| formula | case | theory | remark | result |
|---|---|---|---|---|
| Si-terminated TaSi2(10-12) with an adlayer of NH2 | surface cell area 1.53 nm² | r2SCAN+rVV10//rev-vdW-DF2 | not checked against measurements; the surface itself rearranges; lies above a mixture of thinner and denser layers in rev-vdW-DF2 | average formation energy per adsorbate at a coverage of 13.8 nm⁻², relative to gas-phase NH3 and H2 -0.43 eV |
| Cp overlayer on the mixed Al/Ni-terminated (110) face of NiAl | surface cell area 1.64 nm² | r2SCAN+rVV10//rev-vdW-DF2 | not checked against measurements; a forced packing, past saturation | average formation energy per adsorbate at a coverage of 6.1 nm⁻², relative to gas-phase CH4 and H2 7.41 eV |
| O-covered NiSi2(111) surface with Si termination (atomic O adlayer) | surface cell area 1.15 nm² | RPBE//rev-vdW-DF2 | not checked against measurements; the surface itself rearranges; lies above a mixture of thinner and denser layers in rev-vdW-DF2 | adsorbate formation energy averaged over the layer, 5.2 nm⁻², with the chemical potential set by O2(g) -2.27 eV; adsorbate formation energy averaged over the layer, 7.8 nm⁻², with the chemical potential set by O2(g) -2.44 eV |
| an adlayer of CH3O on Si-terminated PtSi(011) (axes b < a < c) | 1.58 nm² cell | optB88-vdW//rev-vdW-DF2 | not checked against measurements; the surface itself rearranges | average formation energy per adsorbate at a coverage of 5.7 nm⁻², relative to gas-phase CH4, H2O and H2 -0.49 eV; average formation energy per adsorbate at a coverage of 6.3 nm⁻², relative to gas-phase CH4, H2O and H2 -0.37 eV |
| layer of adsorbed (CH3)3CN on Si-terminated hexagonal MoSi2(10-11) | surface cell area 1.78 nm² | optB88-vdW//rev-vdW-DF2 | not checked against measurements; the surface itself rearranges | average formation energy per adsorbate at a coverage of 5.6 nm⁻², relative to gas-phase CH4, NH3 and H2 3.68 eV |
| layer of NH2 adsorbed on the nitrogen-terminated (10-11) face of epsilon-TaN | surface cell area 1.12 nm² | r2SCAN+rVV10//rev-vdW-DF2 | not checked against measurements; lies above a mixture of thinner and denser layers in rev-vdW-DF2 | average formation energy per adsorbate at a coverage of 5.4 nm⁻², relative to gas-phase NH3 and H2 -1.72 eV |
| surface-bound SiH3 on the mixed Co/Si-terminated (100) plane of CoSi | surface cell area 1.17 nm² | r2SCAN+rVV10//rev-vdW-DF2 | not checked against measurements; at best metastable in rev-vdW-DF2; the slab's lower magnetic state isn't used | average formation energy per adsorbate at a coverage of 7.7 nm⁻², relative to gas-phase SiH4 and H2 -0.81 eV; average formation energy per adsorbate at a coverage of 10.2 nm⁻², relative to gas-phase SiH4 and H2 -0.19 eV |
| γ-TiAl(110) (Al termination) with a NH adlayer | surface cell area 1.37 nm² | rev-vdW-DF2 | not checked against measurements; the surface itself rearranges | average formation energy per adsorbate at a coverage of 13.1 nm⁻², relative to gas-phase NH3 and H2 -0.87 eV; average formation energy per adsorbate at a coverage of 17.5 nm⁻², relative to gas-phase NH3 and H2 -0.73 eV |